[DFT-r2SCAN] RbH2PO4·H2O (space group P2_1/c): 2p-projected electron count per O site in the occupied bands = 5.0, occupied O 2p band center relative to the valence band maximum = -2.58 eV
[DFT-r2SCAN] PtPd3 (space group Cmmm): 4d-projected electron count per Pd site in the occupied bands = 9.2, mean energy of the filled palladium 4d states measured from the Fermi level = -2.65 eV, 5d-projected electron count per Pt site in the occupied bands = 8.9, mean energy of the filled platinum 5d states measured from the Fermi level = -3.10 eV
[DFT-r2SCAN] OsLa3O8 (space group P-1): 5d-projected electron count per La site in the occupied bands = 1.1, occupied La 5d band center relative to the valence band maximum = -3.18 eV, 4f-projected electron count per La site in the occupied bands = 0.2, occupied La 4f band center relative to the valence band maximum = -2.26 eV, 5d-projected electron count per Os site in the occupied bands = 4.8, occupied Os 5d band center relative to the valence band maximum = -6.28 eV
[DFT-r2SCAN] Y6In2O (space group Fm-3m): 2p-projected electron count per O site in the occupied bands = 4.9, mean energy of the filled oxygen 2p states measured from the Fermi level = -6.21 eV
[DFT-r2SCAN] Al7Ag5 (space group Pm): 4d-projected electron count per Ag site in the occupied bands = 9.7, mean energy of the filled silver 4d states measured from the Fermi level = -5.76 eV, 3p-projected electron count per Al site in the occupied bands = 2.3, mean energy of the filled aluminum 3p states measured from the Fermi level = -4.25 eV
[DFT-r2SCAN] Zr3Zn4Sn2 (space group C2/m): 5p-projected electron count per Sn site in the occupied bands = 3.4, mean energy of the filled tin 5p states measured from the Fermi level = -3.36 eV
[DFT-r2SCAN] Ta2Nb5Ga (space group I4/mmm): 5d-projected electron count per Ta site in the occupied bands = 3.9, mean energy of the filled tantalum 5d states measured from the Fermi level = -1.82 eV, 4d-projected electron count per Nb site in the occupied bands = 4.3, mean energy of the filled niobium 4d states measured from the Fermi level = -1.81 eV, 4s-projected electron count per Ga site in the occupied bands = 1.1, mean energy of the filled gallium 4s states measured from the Fermi level = -7.03 eV
[r2SCAN+rVV10] Ag2Se (space group P4/nmm): 4d-projected electron count per Ag site in the occupied bands = 9.8, occupied Ag 4d band center relative to the valence band maximum = -4.15 eV, 4p-projected electron count per Se site in the occupied bands = 4.8, occupied Se 4p band center relative to the valence band maximum = -3.16 eV
[DFT-r2SCAN] Cu3PdLa2 (space group Fmmm): 5d-projected electron count per La site in the occupied bands = 2.2, mean energy of the filled lanthanum 5d states measured from the Fermi level = -2.34 eV, 4f-projected electron count per La site in the occupied bands = 0.2, mean energy of the filled lanthanum 4f states measured from the Fermi level = -2.11 eV, 4d-projected electron count per Pd site in the occupied bands = 9.3, mean energy of the filled palladium 4d states measured from the Fermi level = -3.27 eV
[DFT-r2SCAN] ScSi (space group Pnma): 3d-projected electron count per Sc site in the occupied bands = 2.0, mean energy of the filled scandium 3d states measured from the Fermi level = -1.86 eV, 3p-projected electron count per Si site in the occupied bands = 3.1, mean energy of the filled silicon 3p states measured from the Fermi level = -3.35 eV
[DFT-r2SCAN] La2NbRh3As4 (space group P-4m2): 4d-projected electron count per Rh site in the occupied bands = 8.3, mean energy of the filled rhodium 4d states measured from the Fermi level = -2.76 eV, 4s-projected electron count per As site in the occupied bands = 1.5, mean energy of the filled arsenic 4s states measured from the Fermi level = -11.77 eV, 4p-projected electron count per As site in the occupied bands = 3.4, mean energy of the filled arsenic 4p states measured from the Fermi level = -4.07 eV
[r2SCAN+U] Cs2CrH4F10 (space group P21/c): 2p-projected electron count per F site in the occupied bands = 5.6, occupied F 2p band center relative to the valence band maximum = -2.89 eV